Y4Se3 (R-3m) by r2SCAN+rVV10 -> V/N 25.5 Å³/atom